| compound | system | method | remark | electron injection barrier at the electrode to which the polarization points [eV] |
|---|---|---|---|---|
| a shorted capacitor of polar (Pca21) Hf0.5Zr0.5O2 (001) between Ti-ended TiN(111) electrodes | 8 cation planes thick, ordered alloy, rock-salt TiN strained to fit the film, abrupt single-domain model, polarization counted from cubic fluorite, with 1 O removed for each outermost cation at its top interface, polarized toward the top interface | LDA on r²SCAN+rVV10 geometries | the same calculation in HSE06 missed its lab check; a band edge is near the Fermi level in r2SCAN+rVV10, so carriers may spill into the film; electrons in the film probably pin an interface's barrier | 0.16 |